Computed values

Task: estimate the rev-vdW-DF2 result for Ir(MeCp) adsorbed on Ir(111).
Answer: shortest adsorbate-surface Ir-Ir bond length 2.53 angstrom, longest intra-adsorbate Ir-C bond length 2.24 angstrom and r_max(C–C), adsorbate-internal bonds 1.49 angstrom